DFT results

Bi1 Br9 Cs3 Sb1 (space group P3m1) | hybrid DFT (HSE06) (remark: doubtful: it includes the strain energy of another functional's geometry) | alloy formation enthalpy from the P-3m1 parent compounds Cs3Sb2Br9 and Cs3Bi2Br9 -0.914 meV/atom